Calculated properties

Crystal & Symmetry & System & Method & Calculated smallest direct gap [eV] \\
\hline
B$_{3}$As$_{2}$Sb & I-4m2 & - & DD-RSH-CAM & 1.503 \\
Cd$_{3}$ZnS$_{3}$Te & P3m1 & (0001) biaxial strain, ε = +3% & PBE0 & 1.421 \\
CdBe$_{3}$Te$_{4}$ & R3m & - & revM06 & 4.054 \\
KCu$_{3}$Se$_{2}$ & P-3m1 & - & evGW@r2SCAN & 2.188 \\